Computed values

[r2SCAN meta-GGA] SnSc2Y in No. 63: ħω_p = 1.07 eV, Fermi-surface rms average of vF = 1.38 ×10⁵ m/s, ρ0 × λ = 65.0 ×10⁻¹⁶ Ω m², lowest Drude plasma frequency = 0.76 eV, maximum Drude plasma frequency = 1.43 eV, best-axis ρλ = 40.2 ×10⁻¹⁶ Ω m²
[r2SCAN meta-GGA] PbAgNa2F6 in No. 146: ħω_p = 1.78 eV, Fermi-surface rms average of vF = 2.59 ×10⁵ m/s, ρ0 × λ = 40.4 ×10⁻¹⁶ Ω m², lowest Drude plasma frequency = 1.70 eV, maximum Drude plasma frequency = 1.93 eV, best-axis ρλ = 34.8 ×10⁻¹⁶ Ω m²
[r2SCAN meta-GGA] BiMgPtO6 in P42nm: ħω_p = 0.51 eV, Fermi-surface rms average of vF = 0.83 ×10⁵ m/s, ρ0 × λ = 170 ×10⁻¹⁶ Ω m², lowest Drude plasma frequency = 0.29 eV, maximum Drude plasma frequency = 0.59 eV, best-axis ρλ = 130 ×10⁻¹⁶ Ω m²
[r2SCAN meta-GGA] Sc2Ni3 in Immm: ħω_p = 3.71 eV, Fermi-surface rms average of vF = 2.64 ×10⁵ m/s, ρ0 × λ = 10.5 ×10⁻¹⁶ Ω m², lowest Drude plasma frequency = 2.95 eV, maximum Drude plasma frequency = 4.24 eV, best-axis ρλ = 7.81 ×10⁻¹⁶ Ω m²
[r2SCAN meta-GGA] Ni6Y12Te in No. 204: ħω_p = 1.41 eV, Fermi-surface rms average of vF = 1.38 ×10⁵ m/s, ρ0 × λ = 37.7 ×10⁻¹⁶ Ω m²
[r2SCAN meta-GGA] Al5Ag12Ba2 in No. 166: ħω_p = 3.86 eV, Fermi-surface rms average of vF = 5.78 ×10⁵ m/s, ρ0 × λ = 21.1 ×10⁻¹⁶ Ω m², lowest Drude plasma frequency = 3.72 eV, maximum Drude plasma frequency = 4.13 eV, best-axis ρλ = 19.7 ×10⁻¹⁶ Ω m²
[r2SCAN meta-GGA] CaPd2Bi2 in P21/m: ħω_p = 3.91 eV, Fermi-surface rms average of vF = 5.51 ×10⁵ m/s, ρ0 × λ = 18.9 ×10⁻¹⁶ Ω m², lowest Drude plasma frequency = 2.63 eV, maximum Drude plasma frequency = 4.56 eV, best-axis ρλ = 13.5 ×10⁻¹⁶ Ω m²
[r2SCAN meta-GGA] In2MgBaGe in No. 44: ħω_p = 2.49 eV, Fermi-surface rms average of vF = 5.01 ×10⁵ m/s, ρ0 × λ = 42.7 ×10⁻¹⁶ Ω m², lowest Drude plasma frequency = 2.08 eV, maximum Drude plasma frequency = 2.79 eV, best-axis ρλ = 35.1 ×10⁻¹⁶ Ω m²
[r2SCAN meta-GGA] PdYbSb in No. 62: ħω_p = 2.78 eV, Fermi-surface rms average of vF = 2.80 ×10⁵ m/s, ρ0 × λ = 18.9 ×10⁻¹⁶ Ω m², lowest Drude plasma frequency = 2.36 eV, maximum Drude plasma frequency = 3.46 eV, best-axis ρλ = 11.9 ×10⁻¹⁶ Ω m²
[r2SCAN meta-GGA] Ni2Lu3Ge3 in No. 63: ħω_p = 2.76 eV, Fermi-surface rms average of vF = 4.19 ×10⁵ m/s, ρ0 × λ = 29.2 ×10⁻¹⁶ Ω m², lowest Drude plasma frequency = 2.20 eV, maximum Drude plasma frequency = 3.35 eV, best-axis ρλ = 21.1 ×10⁻¹⁶ Ω m²
[r2SCAN meta-GGA] Ga5Ni4Co in No. 123: ħω_p = 6.15 eV, Fermi-surface rms average of vF = 6.67 ×10⁵ m/s, ρ0 × λ = 9.01 ×10⁻¹⁶ Ω m², lowest Drude plasma frequency = 5.33 eV, maximum Drude plasma frequency = 6.52 eV, best-axis ρλ = 7.92 ×10⁻¹⁶ Ω m²
[r2SCAN meta-GGA] CuNi6Zr2 in No. 12: ħω_p = 3.14 eV, Fermi-surface rms average of vF = 2.64 ×10⁵ m/s, ρ0 × λ = 14.3 ×10⁻¹⁶ Ω m², lowest Drude plasma frequency = 2.87 eV, maximum Drude plasma frequency = 3.55 eV, best-axis ρλ = 11.5 ×10⁻¹⁶ Ω m²
[r2SCAN meta-GGA] Cr2AsP in No. 59: ħω_p = 2.16 eV, Fermi-surface rms average of vF = 2.66 ×10⁵ m/s, ρ0 × λ = 34.1 ×10⁻¹⁶ Ω m², lowest Drude plasma frequency = 1.84 eV, maximum Drude plasma frequency = 2.62 eV, best-axis ρλ = 23.2 ×10⁻¹⁶ Ω m²
[r2SCAN meta-GGA] IrTiSr2O6 in No. 225: ħω_p = 2.38 eV, Fermi-surface rms average of vF = 3.21 ×10⁵ m/s, ρ0 × λ = 28.8 ×10⁻¹⁶ Ω m², spin polarization of the current = -100 %
[r2SCAN meta-GGA] Nb2P in No. 62: ħω_p = 4.27 eV, Fermi-surface rms average of vF = 4.66 ×10⁵ m/s, ρ0 × λ = 13.5 ×10⁻¹⁶ Ω m², lowest Drude plasma frequency = 3.83 eV, maximum Drude plasma frequency = 4.98 eV, best-axis ρλ = 10.5 ×10⁻¹⁶ Ω m²
[r²SCAN+rVV10] La6AsSe5 in No. 12: ħω_p = 4.64 eV, Fermi-surface rms average of vF = 6.67 ×10⁵ m/s, ρ0 × λ = 15.9 ×10⁻¹⁶ Ω m², lowest Drude plasma frequency = 4.51 eV, maximum Drude plasma frequency = 4.76 eV, best-axis ρλ = 15.3 ×10⁻¹⁶ Ω m²
[r2SCAN meta-GGA] Co3CaB2 in No. 191: ħω_p = 3.30 eV, Fermi-surface rms average of vF = 4.14 ×10⁵ m/s, ρ0 × λ = 19.5 ×10⁻¹⁶ Ω m², lowest Drude plasma frequency = 3.07 eV, maximum Drude plasma frequency = 3.72 eV, best-axis ρλ = 15.7 ×10⁻¹⁶ Ω m²
[r2SCAN meta-GGA] Ni2CaGeP in No. 107: ħω_p = 4.70 eV, Fermi-surface rms average of vF = 4.69 ×10⁵ m/s, ρ0 × λ = 11.3 ×10⁻¹⁶ Ω m², lowest Drude plasma frequency = 4.48 eV, maximum Drude plasma frequency = 5.09 eV, best-axis ρλ = 11.3 ×10⁻¹⁶ Ω m²
[r2SCAN meta-GGA] Zn4TiSc5 in No. 123: ħω_p = 2.66 eV, Fermi-surface rms average of vF = 2.79 ×10⁵ m/s, ρ0 × λ = 20.9 ×10⁻¹⁶ Ω m², lowest Drude plasma frequency = 1.46 eV, maximum Drude plasma frequency = 3.09 eV, best-axis ρλ = 15.9 ×10⁻¹⁶ Ω m²
[r2SCAN meta-GGA] NbY4N5 in No. 79: ħω_p = 4.24 eV, Fermi-surface rms average of vF = 5.90 ×10⁵ m/s, ρ0 × λ = 16.5 ×10⁻¹⁶ Ω m², lowest Drude plasma frequency = 3.95 eV, maximum Drude plasma frequency = 4.76 eV, best-axis ρλ = 13.7 ×10⁻¹⁶ Ω m²
[r2SCAN meta-GGA] Pd5Ca2Si3 in No. 72: ħω_p = 3.31 eV, Fermi-surface rms average of vF = 4.40 ×10⁵ m/s, ρ0 × λ = 21.1 ×10⁻¹⁶ Ω m², lowest Drude plasma frequency = 2.41 eV, maximum Drude plasma frequency = 4.29 eV, best-axis ρλ = 13.2 ×10⁻¹⁶ Ω m²
[r2SCAN meta-GGA] ZnPdSr in No. 62: ħω_p = 4.19 eV, Fermi-surface rms average of vF = 6.38 ×10⁵ m/s, ρ0 × λ = 18.8 ×10⁻¹⁶ Ω m², lowest Drude plasma frequency = 3.87 eV, maximum Drude plasma frequency = 4.65 eV, best-axis ρλ = 15.5 ×10⁻¹⁶ Ω m²
[r2SCAN meta-GGA] Sc6As3P2S in No. 12: ħω_p = 3.41 eV, Fermi-surface rms average of vF = 7.07 ×10⁵ m/s, ρ0 × λ = 30.7 ×10⁻¹⁶ Ω m², lowest Drude plasma frequency = 3.03 eV, maximum Drude plasma frequency = 3.65 eV, best-axis ρλ = 27.2 ×10⁻¹⁶ Ω m²
[r2SCAN meta-GGA] Ru3CoSr2Si4 in No. 115: ħω_p = 3.26 eV, Fermi-surface rms average of vF = 3.46 ×10⁵ m/s, ρ0 × λ = 18.2 ×10⁻¹⁶ Ω m², lowest Drude plasma frequency = 3.04 eV, maximum Drude plasma frequency = 3.66 eV, best-axis ρλ = 15.0 ×10⁻¹⁶ Ω m²
[r2SCAN meta-GGA] Ga5Ag3 in No. 25: ħω_p = 7.76 eV, Fermi-surface rms average of vF = 10.9 ×10⁵ m/s, ρ0 × λ = 9.57 ×10⁻¹⁶ Ω m², lowest Drude plasma frequency = 6.68 eV, maximum Drude plasma frequency = 8.39 eV, best-axis ρλ = 8.48 ×10⁻¹⁶ Ω m²
[r2SCAN meta-GGA] RhCo2 in No. 12: ħω_p = 5.47 eV, Fermi-surface rms average of vF = 4.17 ×10⁵ m/s, ρ0 × λ = 8.81 ×10⁻¹⁶ Ω m², lowest Drude plasma frequency = 4.97 eV, maximum Drude plasma frequency = 6.03 eV, best-axis ρλ = 6.43 ×10⁻¹⁶ Ω m²
[r2SCAN meta-GGA] SnAuNb4B2 in No. 187: ħω_p = 3.28 eV, Fermi-surface rms average of vF = 3.71 ×10⁵ m/s, ρ0 × λ = 19.9 ×10⁻¹⁶ Ω m², lowest Drude plasma frequency = 2.19 eV, maximum Drude plasma frequency = 3.71 eV, best-axis ρλ = 16.3 ×10⁻¹⁶ Ω m²
[r²SCAN+rVV10] Cu2TeBr in P4mm: ħω_p = 3.67 eV, Fermi-surface rms average of vF = 6.51 ×10⁵ m/s, ρ0 × λ = 24.2 ×10⁻¹⁶ Ω m², lowest Drude plasma frequency = 0.47 eV, maximum Drude plasma frequency = 4.48 eV, best-axis ρλ = 16.3 ×10⁻¹⁶ Ω m²
[r2SCAN meta-GGA] Ti3PO in No. 63: ħω_p = 3.35 eV, Fermi-surface rms average of vF = 3.12 ×10⁵ m/s, ρ0 × λ = 15.5 ×10⁻¹⁶ Ω m², lowest Drude plasma frequency = 2.33 eV, maximum Drude plasma frequency = 4.46 eV, best-axis ρλ = 10.3 ×10⁻¹⁶ Ω m²
[r2SCAN meta-GGA] CaScAu2Ga2 in P-3m1: ħω_p = 4.74 eV, Fermi-surface rms average of vF = 6.84 ×10⁵ m/s, ρ0 × λ = 16.1 ×10⁻¹⁶ Ω m², lowest Drude plasma frequency = 4.41 eV, maximum Drude plasma frequency = 4.89 eV, best-axis ρλ = 15.7 ×10⁻¹⁶ Ω m²
[r2SCAN meta-GGA] Ga4Zn5Ag2 in No. 12: ħω_p = 6.19 eV, Fermi-surface rms average of vF = 9.17 ×10⁵ m/s, ρ0 × λ = 12.6 ×10⁻¹⁶ Ω m², lowest Drude plasma frequency = 5.07 eV, maximum Drude plasma frequency = 7.34 eV, best-axis ρλ = 9.23 ×10⁻¹⁶ Ω m²
[r2SCAN meta-GGA] ZnRh3CaSi in No. 187: ħω_p = 4.95 eV, Fermi-surface rms average of vF = 5.95 ×10⁵ m/s, ρ0 × λ = 13.1 ×10⁻¹⁶ Ω m², lowest Drude plasma frequency = 3.05 eV, maximum Drude plasma frequency = 7.40 eV, best-axis ρλ = 6.48 ×10⁻¹⁶ Ω m²